Computed values

| Crystal | Case | Method | Remark | net growth per cycle (GPC) of Ru at 100 °C [atoms/nm²] | net growth per cycle (GPC) of Ru at 200 °C [atoms/nm²] | net growth per cycle (GPC) of Ru at 300 °C [atoms/nm²] | net growth per cycle (GPC) of Ru at 400 °C [atoms/nm²] |
|---|---|---|---|---|---|---|---|
| Ru(PF<sub>3</sub>)<sub>5</sub> + O<sub>2</sub> + CH<sub>3</sub>OH thermal ALD of Ru on an Ru(0001) substrate, reactants dosed in the order listed | doses: 10 Pa for 2 s then 100 Pa for 10 s then 100 Pa for 10 s, with 5 s purges | a mean-field microkinetic model on rev-vdW-DF2 (worse than guessing on published processes) | this model missed its lab check; no growth of Ru; that may be false, as this functional puts deposition too far uphill | 0.00 | 0.00 | 0.00 | 0.00 |